Computed values

crystal, space group, case, functional, remark, result
"amorphous multicomponent oxide with In, Ga and Zn cations in a mole ratio of 3:1:1", -, "O atom (neighbours Ga at 1.85 Å (which has 4 O), In at 2.11 Å (6 O), In at 2.19 Å (4 O); 2.78 Å from the defect) at interstitial H (charge -1; as H on metal; nearest metals In at 1.8 Å, In at 1.9 Å, In at 3.1 Å, In at 3.3 Å and Ga at 3.4 Å)", DFT (r2SCAN), such values missed their lab check; a learned potential made the glass; usually not the lowest form at this charge, ¹⁷O quadrupolar coupling constant C_Q -4.47 MHz; η (EFG) 0.88
wurtzite AlN, P63mc, "Ti on Al's site next to interstitial H, charge -2, spin 1, about Cs symmetry, nucleus: Al with 4 N at 1.85 to 1.90 Å, 3.13 Å from the atom with the most spin", hybrid DFT (HSE06), the isotropic part lacks core polarization, isotropic component of the aluminum-27 hyperfine interaction 7.40 MHz; b(²⁷Al) = (A_∥ − A_iso)/2 0.37 MHz
adsorbed Mo(CO)6 on Mo(321) with preadsorbed NH at 10.8 per nm², -, 1.67 nm² cell, rev-vdW-DF2, this method missed its lab check on clean surfaces, adsorbate binding energy (negative = attractive) -0.45 eV
hydroxyl-covered monoclinic ZrO2(-111) with a bridging OH density of 4.5 × 10¹⁴ cm⁻², -, "C atom (bonded to 3 H and C; C-C 1.52 Å) of intact adsorbed GaEt3, coverage 0.75 per nm²", r²SCAN ΔSCF on r²SCAN+rVV10 geometries, "its lab check passed, but had no case like this; a bond of the surface opens", "C 1s binding energy (referenced to the vacuum level of the adsorbate-free surface, calibrated to one measured line) 289.38 eV"
amorphous In-Ga-Zn oxide (In:Ga:Zn = 3:1:2), -, "Ga atom (bonded to 4 O; 3.36 Å from the defect) at an O vacancy holding two H (charge +2; as one H on metal and a hydroxyl; the missing O was bonded to 4 In; nearest metals In at 2.1 Å, In at 2.3 Å, In at 2.3 Å, In at 2.6 Å and Ga at 3.5 Å)", LAK on r²SCAN geometries, "such values missed their lab check; a learned potential made the glass; the sign means little, as η is near 1", C_Q (e²qQ/h) of ⁷¹Ga 18.3 MHz
(0001) face of 4H-SiC with one hydrogen atom bonded to every surface silicon atom, -, "etch step (*C)SiH3 → *CH + SiH2(g) (SiH2 leaving; once the site has reacted with 2 H2), 0.98 nm² cell", HSE06-D3(BJ)//r²SCAN+rVV10, may include the relief of strain in an etched pit; on the hexagonally stacked one of this polytype's two terraces, calculated thin-slab E_gap incl. surface states after reaction and desorption of any volatile product 3.41 eV; highest occupied energy level of the slab relative to vacuum after the reaction step and removal of any gaseous product -6.42 eV; vacuum-referenced energy of the slab's lowest unoccupied state after reaction and desorption of any volatile product -3.01 eV
bare hexagonal La2O3(0001), -, "Cl atom (bonded to 3 La of the surface) of reacted SiCl4 (split into Cl3Si (on La and O) and Cl (on La)), coverage 0.83 per nm²", r²SCAN ΔSCF on r²SCAN+rVV10 geometries, "its lab check passed, but had no case like this; other products may be lower; a little less sure, as it converged slowly", "Cl 2p3/2 binding energy (referenced to the vacuum level of the adsorbate-free surface, calibrated to one measured line) 202.31 eV"
α-cristobalite SiO2(101) with 4.9 single silanols per nm², -, "reaction O-Co(C5H5)* + H2 → O-CoH* + CpH (co-reactant's ligand exchange; following O-H* + CoCp2 → O-Co(C5H5)* + CpH; the grafted Co is bonded to one O and one OH of the surface), 1.63 nm² cell", rev-vdW-DF2//r²SCAN+rVV10, not checked against measurements; its electronic state is in doubt; the reference surface isn't in its lowest form, "adsorption energy before reaction (negative if bound) -0.43 eV; energy change on going from the separated reactants to the separated products 1.80 eV; reaction energy ΔE, separated reactants → adsorbed products (before desorption) 0.16 eV"